First-principles data

Q: What does r2SCAN+D3(BJ) give for Sb incorporated on the Te sublattice (site 3 of 4) in MoSeTe (space group Pm) (Sb doping level: 25%)?
A: The density of states within about 0.4 eV of the Fermi level is 0.406 states/eV per atom.

Q: What does rVV10 give for the neutral O interstitial in TaMoSe3Te (space group P3m1) (24-atom supercell, elemental reference states)?
A: The defect formation energy is -1.6 eV.

Task: estimate the DFT (r2SCAN) result for a neutral Al vacancy in B2 RuAl (supercell size: 32 atoms).
Answer: mean outward shift of the defect site's first shell of neighbours -0.074 Å and largest shift of a host atom 0.074 Å

Q: What does DFT (r2SCAN) give for the (10-10) WMo2 surface (space group P-3m1) (3.8 Å thick film)?
A: The density of states within about 0.2 eV of the Fermi level is 0.961 states/eV per atom.

Task: estimate the DFT-LDA result for a neutral Cu vacancy in Cu2NF (space group P-4m2) (32-atom supercell, elemental reference states) (remark: doubtful: it includes the strain energy of another functional's geometry).
Answer: defect formation energy 1.6 eV

Task: estimate the DFT (PBE) result for the (11-20) w-BN surface (5.1 Å thick film) (remark: doubtful: it includes the strain energy of another functional's geometry).
Answer: surface energy 2.1 J/m2

Task: estimate the DFT-LDA result for an ultrathin sheet of 6H-CdI2 (space group P-3m1) (4-layer-thick film).
Answer: cleavage energy 0.1 J/m2

Q: What does GLLB-SC give for an ultrathin sheet of Hf2ZrSe6 (space group C2/m) (2-layer-thick film)?
A: The calculated smallest direct gap is 1.164 eV.

Q: What does DFT (PBEsol) give for the (010) surface of Ta2O5 (space group Pmmn) (6.5 Å film)?
A: The surface energy is 0.8 J/m2.

Task: estimate the DFT (r2SCAN) result for Pd4Co2Si3 (space group Amm2) (remark: doubtful: it includes the strain energy of another functional's geometry).
Answer: energy of formation -0.5 eV/atom

Task: estimate the DFT (PBE) result for a sheet of SnGeSSe (space group Pmc21) (2 layers).
Answer: mean electron mass 0.42 m_e

Task: estimate the DFT-LDA result for tetragonal NaTaO3 (space group P4/mbm).
Answer: mean electronic relative permittivity 5.375